First-principles data

With DFT-PBEsol, we obtain for MgHg5SeTe5 (#8) a formation enthalpy of -0.3 eV atom⁻¹.

Calculations on MnNiZn6 (#123) with PET-OMat-S (machine-learned potential) yield a formation enthalpy of -0.1 eV atom⁻¹.

Calculations on BaSrCa2Sb2O (I4mm) with r2SCAN+rVV10 yield a formation enthalpy of -1.9 eV atom⁻¹.

Calculations on a 2D form of HfVSe3Te (#8) (1-layer) with r2SCAN+D3(BJ) (remark: doubtful: it includes the strain energy of another functional's geometry) yield a formation enthalpy of -0.9 eV atom⁻¹.

Calculations on BeCdHgTe3 (Cm) with DFT-PBEsol yield a formation enthalpy of -0.3 eV atom⁻¹.

Calculations on CaIrSn3 (I4mm) with DFT-PBEsol yield a formation enthalpy of -0.4 eV atom⁻¹.

With r2SCAN+rVV10, we obtain for Mo4Cr9 (#166) a formation enthalpy of 0.3 eV atom⁻¹.

Calculations on ordered Ba0.5Sr0.5Te (#160) with DFT (LDA) (remark: doubtful: it includes the strain energy of another functional's geometry) yield a formation enthalpy of -1.7 eV atom⁻¹.

Calculations on Mn2AgAl3 (#123) with DFT-PBEsol yield a formation enthalpy of -0.2 eV atom⁻¹.

Calculations on Cu3Sn (#194) with PET-OMat-S (machine-learned potential) yield a formation enthalpy of 0.0 eV atom⁻¹. Measurements on Cu3Sn (phase not stated) find a formation enthalpy of -30.1 kJ/mol.

Calculations on Co2PdNi (#187) with DFT-PBEsol yield a formation enthalpy of 0.1 eV atom⁻¹.

With rVV10, we obtain for Nb2MoVS8 (#187) a formation enthalpy of -1.1 eV atom⁻¹.